{"formula": "Ti3SiC2", "sg": "P63/mmc", "case": "Cd migration by the vacancy mechanism, on Si's site, paired with a vacancy of Si", "xc": "optB86b-vdW on r2SCAN geometries", "remark": "not checked against measurements; activation energies built on it missed their lab check", "migration barrier (within the (001) plane) [eV]": 0.77, "top of the highest hop in which the guest moves (above the lowest guest-vacancy pair) [eV]": 0.77}
{"formula": "a 4-atom Fe cluster on monolayer WS2", "case": "lowest form found, unreacted with the surface", "xc": "HSE06+D3(BJ)//r2SCAN+rVV10", "remark": "the same calculation in r2SCAN+rVV10 missed its lab check; rests on an intact structure that is metastable against reacting with the surface", "energy to split into adsorbed clusters of 2 and 2 atoms [eV]": 1.76}
{"formula": "Al2O3(0001) (α phase, clean surface)", "case": "reacted SF4 (split into F3S (on O) and F (on Al)), surface concentration Γ = 0.73 nm⁻²", "xc": "r2SCAN on r2SCAN+rVV10 geometries", "remark": "other products may be lower", "shift of the vacuum level by the adsorbate (relative to the adsorbate-free surface) [eV]": 0.52}
{"formula": "amorphous ZrO2 on amorphous Al2O3", "case": "Zr atom (bonded to 5 O at 2.01 to 2.19 Å and 1 Al at 3.15 Å; 2.1 Å from the defect's centre; 1.0 Å into the amorphous ZrO2 from the interface) at an O vacancy (charge 0; 0.1 Å into the amorphous Al2O3 from the interface) in a stack", "xc": "DFT-HSE06", "remark": "one small model of the interface", "intrinsic-atomic-orbital (IAO) charge of Zr (ground state) [e]": 1.48}
{"formula": "amorphous Ga2O3", "case": "O atom (bonded to 3 Ga; 3.78 Å from the defect) at an O vacancy (charge 0; the missing O was bonded to 3 Ga; nearest metals Ga at 1.4 Å, Ga at 1.5 Å, Ga at 2.3 Å, Ga at 3.3 Å and Ga at 3.3 Å)", "xc": "LAK on r2SCAN geometries", "remark": "such values missed their lab check; a learned potential made the glass", "quadrupole coupling C_Q of ¹⁷O [MHz]": 4.36}
{"formula": "triclinic Ge4SeS3", "sg": "P-1, no. 2", "case": "P_S, ordered alloy, Wyckoff position 2i, coordinated by 3 Ge at an average distance of 2.44 Å", "xc": "DD-RSH-CAM", "remark": "may be too deep; this method missed its lab check", "transition level above valence band (0/-1) [eV]": 0.23, "transition level below conduction band (0/-1) [eV]": 1.35}
{"formula": "luzonite Ga3AlAs4", "sg": "P-43m, no. 215", "case": "Zn_i, atomically ordered alloy", "xc": "DFT-HSE06", "remark": "a further charge may be stable; a lower state may be missing; the guest may have taken a host atom's site; this method missed its lab check", "lowest stable charge [e]": 0.00}
{"formula": "polar orthorhombic ZrO2", "case": "K_Zr", "xc": "DFT-HSE06", "remark": "the host's gap may be too narrow", "transition level above valence band (+3/+1) [eV]": 0.89, "transition level below conduction band (+3/+1) [eV]": 4.64, "transition level above valence band (+1/-1) [eV]": 1.18, "transition level below conduction band (+1/-1) [eV]": 4.34}
{"formula": "bare In0.5Ga0.5As(110)", "case": "recoil ejection of As from the surface, kick 25° from the outward normal at a random open azimuth to the As atom, which has 2 As-In and 1 As-Ga bonds to the surface and is outermost, 1.46 nm² cell at 0 K", "xc": "HSE06 on r2SCAN geometries", "remark": "not checked against measurements", "frozen-atom removal energy (to take neutral As far away with every atom frozen) [eV]": 5.16}
{"formula": "an extra Cl atom in amorphous W2N", "case": "mean over cells, without zero-point energy", "xc": "DFT-r2SCAN", "remark": "not checked against measurements; the glass itself settled at a site, which makes this unsure; a cell of the glass isn't fully settled; the settled glass's own saddles weren't calculated, which makes the barrier unsure; a most stable site has a host atom moved to another place, and a lower one may have been missed; an unconverged hop may be higher; the glass itself settled at a saddle, which makes this unsure; leaves out a cell with no converged saddle; for H in metallic glasses such barriers are mostly above the measured ones; a learned potential made the glass", "activation energy of diffusion [eV]": 4.01}
{"formula": "a 3-atom Sb cluster on TiN(111), with a full layer of F in the places of the next N", "case": "lowest form found, unreacted with the surface", "xc": "DFT-PBEsol", "remark": "the same calculation in r2SCAN+rVV10 missed its lab check; an idealized termination", "binding energy per atom against free atoms (positive if bound) [eV]": 2.06}
{"formula": "amorphous 2:3:1 indium-gallium-zinc oxide", "case": "11 O atoms (those within 4 Å of the defect) at an O vacancy holding one H (charge +1; as H on metal; the missing O was bonded to 2 In and 1 Ga; nearest metals Ga at 1.9 Å, In at 1.9 Å, In at 2.5 Å, Ga at 2.9 Å and Zn at 3.0 Å)", "xc": "DFT-r2SCAN", "remark": "not checked against measurements; a learned potential made the glass; without the cell's charged background, about 0.2 eV higher per unit of positive charge", "mean initial-state O 1s binding-energy shift (relative to the same atoms without the defect) [eV]": 0.24}